First-principles data

O-site C with added H close to the a-HfO2/a-InGa3Zn2O8 interface, distance from interface 1 into the amorphous HfO2: 0.1 Å
functional: HSE06
remark: one site in one model; its depth differs with its charge; this method missed its lab check
isotropic hyperfine constant a_iso for C-13 on the atom carrying the most spin, charge state +2: 38.3 MHz

interstitial O near the interface of Al2O3 on 4H-SiC(0001), 0.4 Å into the amorphous Al2O3 from interface 2, the C face, (000-1), of 4H-SiC against Al2O3, bonded to 1 Al + 1 C at charge +1, bonded to 1 Al + 1 C at charge 0
functional: HSE06
remark: one site in one model; this method missed its lab check
isotropic hyperfine constant a_iso for C-13 on the atom carrying the most spin, charge state +1: 10.9 MHz

V_Si near the SiO2/4H-SiC(1-100) interface, in 4H-SiC, 3.8 Å from interface 2, site coordinated by 4 C
functional: HSE06
remark: one site in one model; the defect moves or rebonds away from this site; this method missed its lab check
isotropic hyperfine constant a_iso for C-13 on the atom carrying the most spin, charge state 0: 59.5 MHz